DFT results

rVV10 gives trigonal WNbS2Te2 (P3m1) a lattice constant a of 3.479 Å, a unit-cell parameter c of 13.33 Å, a volumetric mass density of 7.084 g cm⁻³, a mean distance to the closest neighbouring atom of 2.588 Å, a shortest center-to-vertex distance in the W coordination polyhedron of 2.480 Å and a distance from W to its farthest first-shell neighbor of 2.769 Å.
DFT-r2SCAN gives TiMoGe (R3m) a mean atomic volume of 17.6 Å3/atom.
DFT-r2SCAN gives a 2D form of VS2 (vanadium(IV) sulfide) (biaxially strained in plane by -2.4%) a DOS spin polarization near EF of -11.90 %.
PET-OMAD-S (machine-learned potential) predicts that orthorhombic HfWO5 (Pmc21) has a wavenumber of the lowest-lying optical phonon at the Brillouin zone centre (negative if imaginary) of 64.02 1/cm.